DFT results

[r2SCAN, with faces that a learned potential relaxed and DFT didn't] BaCdOSe in P6_3mc, #186, face: (1 1 6): formation energy of a 5 nm particle, from slabs that a learned potential relaxed and DFT didn't = -1.738 eV per atom
[r2SCAN, with faces that a learned potential relaxed and DFT didn't] La2Ni2I in P-6m2, #187, face: (0 0 1): formation energy of a 5 nm particle, from slabs that a learned potential relaxed and DFT didn't = -0.596 eV per atom